HSE06 ΔSCF on r2SCAN geometries run on HfZrO4 in Pc, F on O's site next to a vacancy of O, polar orthorhombic phase, Hf and Zr in alternate (001) planes, charge +1, on the O site with 2 Hf at 2.12 to 2.24 Å and 2 Zr at 2.15 to 2.26 Å and the O site with 2 Hf at 2.04 to 2.13 Å and 1 Zr at 2.17 Å, atom: F with 2 Hf at 2.15 to 2.28 Å, 1 Zr at 2.31 Å and 5 O at 2.49 to 2.71 Å, part of the defect (remark: such values missed their lab check, which had only other elements) finished: ΔEB(F 1s) relative to F_O (q = +1) = -0.07 eV
r2SCAN ΔSCF on r2SCAN+rVV10 geometries run on bare (110)-oriented tungsten surface, F atom (bonded to Mo; one of 3 alike) of intact adsorbed MoF6, adsorption density 0.88 nm⁻² (remark: not checked against measurements; partly dissociated, with a bond stretched by over 18%; at best metastable, as a reacted form is lower) finished: F 1s XPS chemical shift referenced to F bonded to Mo in the free MoF₆ molecule after addition of the adsorbate-free surface's work function = -5.04 eV, F 1s CLS in the initial-state approximation, relative to F bonded to Mo in gas-phase MoF₆, after addition of the adsorbate-free slab's work function = -2.32 eV, final-state term of ΔBE(F 1s) vs. F bonded to Mo in gas-phase MoF₆, after adding the work function Φ of the adsorbate-free surface = -2.72 eV